HSE06 run on bixbyite diindium trioxide (Ia-3, #206), Ag_{In}, charge -1, spin 1/2, on the In site with 6 O at a mean 2.19 Å, about C2 symmetry, nucleus: In with 6 O at 2.09 to 2.22 Å, 3.43 Å from the atom with the most spin, mean of 2 alike finished: NQCC of ¹¹⁵In = 151 MHz, η_EFG = 0.62, Voronoi spin population of the atom = -0.001 electrons, integrated s spin density inside the atomic PAW sphere = -0.001 electrons, p-orbital spin population in the atom's PAW sphere = -0.001 electrons
r2SCAN-D4//ωB97X-D3(BJ) run on the gas-phase protolysis Ru(NH2)2F3 + NH3 → Ru(NH2)3F2 + HF (remark: the same calculation in ωB97M-V missed its lab check on activation energies; the saddle lies below the separated products) finished: activation enthalpy at 298 K relative to the separated reactants on the doublet surface = -5.9 kJ mol⁻¹
rev-vdW-DF2 run on Rh(Me-amd)(CO)2 adsorbed on Rh(111) precovered with 11.4 Al per nm², 1.57 nm² cell, Me-amd: N,N'-dimethylacetamidinate (remark: the surface itself rearranges; the layer rearranges into a higher form than its reference, and a lower one may exist; an adsorbed state may be short-lived; it may split as it lands; the layer has a lower arrangement that the search missed; the search may have missed a lower arrangement of the layer) finished: minimum adsorbate–surface Rh–Al distance = 2.50 angstrom, minimum adsorbate–surface N–Al distance = 1.90 angstrom, minimum adsorbate–surface C–Al distance = 2.08 angstrom, d_max(C-N) within the adsorbate = 1.53 angstrom, intramolecular C–C bond length of the adsorbed species = 1.53 angstrom, internal Rh-N bond length of the adsorbate = 2.48 angstrom
HSE06 on r2SCAN geometries run on amorphous ternary oxide containing indium and zinc in a mole ratio of 1 to 2, O atom (bonded to 4 Zn at 1.95 to 2.02 Å), pristine, quenched model 3 (remark: such values missed their lab check; a learned potential made the glass) finished: nuclear quadrupole coupling constant C_Q of ¹⁷O = 2.66 MHz
r2SCAN ΔSCF on r2SCAN+rVV10 geometries run on amorphous Ta2O5 with 4.7 OH per nm², C atom (in C6H18N3Ti; bonded to 3 H and N; one of 6 alike) of the adsorbed product of the step O-H* + Ti(NMe2)4 → O-Ti(NMe2)3* + HNMe2, coverage 0.79 per nm² (remark: not checked against measurements; one small patch, and a learned potential made the glass; the surface is metastable, as it has a lower form; the product may have lower forms) finished: shift of the C 1s binding energy relative to C bonded to 3 H and N in gaseous Ti(NMe2)4, mean over 8 alike atoms = -0.80 eV, initial-state part of the C 1s shift (relative to C bonded to 3 H and N in gaseous Ti(NMe2)4, a mean over 8 such atoms) = 0.16 eV, final-state (screening) part of the C 1s shift (relative to C bonded to 3 H and N in gaseous Ti(NMe2)4, a mean over 8 such atoms) = -0.96 eV
HISS run on V_Ga near the interface of pseudomorphic Al0.25Ga0.75N on GaN(0001), d = 1.0 Å from interface 1 into GaN, (0001) Ga-face of GaN abutting Al0.25Ga0.75N, NN: 4 N (remark: one site in one model; the same calculation in HSE06 missed its lab check) finished: spacing of the (q/q−1) and (q+1/q) charge transition levels, U_eff = ε(q/q−1) − ε(q+1/q), at q = -1 = 0.55 eV, spacing of the (q/q−1) and (q+1/q) charge transition levels, U_eff = ε(q/q−1) − ε(q+1/q), at q = -2 = 0.42 eV
PBEsol on HSE06 geometries run on carbon (Fd-3m, #227), Li_{C}, charge 0, spin 3/2, about C3v symmetry, nucleus: C with 4 C at 1.53 to 1.55 Å, 2.33 Å from the atom with the most spin, mean of 3 alike finished: isotropic ¹³C hyperfine coupling constant = 9.55 MHz, b(¹³C) (where A∥ = a + 2b) = 1.98 MHz, Voronoi spin population of the atom = 0.044 electrons
r2SCAN with half a core hole run on amorphous In-Ga-Zn oxide (In:Ga:Zn = 3:1:1), O atom (neighbours Zn at 1.89 Å (which has 4 O), In at 2.19 Å (6 O), In at 2.21 Å (5 O), In at 2.27 Å (5 O); 3.0 Å from the defect) at an O vacancy (charge 0; the missing O was bonded to 3 In and 1 Zn; nearest metals In at 2.0 Å, In at 2.1 Å, Zn at 2.5 Å, In at 2.7 Å and Zn at 2.9 Å) (remark: such values missed their lab check; a learned potential made the glass; it may ionize in a larger cell) finished: E_onset(with defect) − E_onset(without defect) for the same atom's O K-edge absorption = -1.19 eV, centre-of-gravity shift of the O K-edge absorption spectrum with respect to the same atom in the defect-free cell = -0.16 eV
LAK on r2SCAN geometries run on amorphous ternary oxide containing indium and zinc in a mole ratio of 1 to 1, O atom (bonded to 1 In and 3 Zn; 2.93 Å from the defect) at an O vacancy holding one H (charge +1; as H on metal; the missing O was bonded to 1 In and 2 Zn; nearest metals Zn at 1.8 Å, Zn at 1.9 Å, In at 2.4 Å, In at 3.4 Å and Zn at 3.5 Å) (remark: such values missed their lab check; a learned potential made the glass) finished: nuclear quadrupole coupling constant C_Q of ¹⁷O = -1.67 MHz
r2SCAN+rVV10//rev-vdW-DF2 run on CCHCHCC/CoAl(110) adsorption system (Al/Co-terminated, 13.2 Al/nm² preadsorbed), supercell area of 0.91 nm² (remark: the same calculation in rev-vdW-DF2 missed its lab check on clean surfaces; the clean surface was searched harder than the layer; the slab's lower magnetic state isn't used) finished: adsorption energy difference from the bare surface (positive if weaker) = 1.07 eV
HISS run on O interstitial at SiO2/4H-SiC interfaces on the two polar faces, 0.7 Å into the amorphous SiO2 from interface 1, the Si face, (0001), of 4H-SiC against SiO2, bonded to 1 C + 1 Si at charge +2, bonded to 1 Si at charge -2, Fermi level at the VBM of 4H-SiC, against O2 molecules (remark: one site in one model; not checked against measurements) finished: E^f (q = +2) = -5.45 eV, E^f (q = +1) = -4.57 eV, E^f (q = 0) = -3.74 eV, E^f (q = -1) = 0.51 eV, E^f (q = -2) = 4.34 eV
HSE06 run on alpha-Al2O3 (R-3c), F on O's site next to Hf on Al's site, charge +1, spin 1/2, about C1 symmetry, nucleus: Al with 6 O at 1.84 to 2.00 Å, 3.61 Å from the atom with the most spin finished: ²⁷Al CQ = -4.15 MHz, η_EFG = 0.51, Voronoi spin population of the atom = 0.004 electrons, integrated s spin density inside the atomic PAW sphere = 0.002 electrons, p-orbital spin population in the atom's PAW sphere = 0.002 electrons, integrated d spin density inside the atomic PAW sphere = 0.001 electrons